compound & space group & method & result & expt. \\
\hline
Na2CdS2 & P2/m & r2SCAN+rVV10 & mass per unit volume 3.34 g/cm^3; energy above the convex hull of competing phases 7 meV/atom; cohesive energy E_c 3.05 eV per atom & - \\
tetragonal SrMnSi & P4/nmm, tetragonal & r2SCAN & mass per unit volume 4.03 g/cm^3; energy above the convex hull of competing phases -63 meV/atom; cohesive energy E_c 3.69 eV per atom; N(E_F) 0.03 per eV per atom & - \\
SrSi2 & P-3m1 & r2SCAN & mass per unit volume 3.39 g/cm^3; cohesive energy E_c 4.13 eV per atom; N(E_F) 0.18 per eV per atom & SrSi2 (phase not stated): density = 3.35 g/cm³ (cubic) \\
trigonal Zn2BeF6 & P-31m, trigonal & r2SCAN+rVV10 & mass per unit volume 4.90 g/cm^3; energy above the convex hull of competing phases 174 meV/atom; cohesive energy E_c 4.14 eV per atom & - \\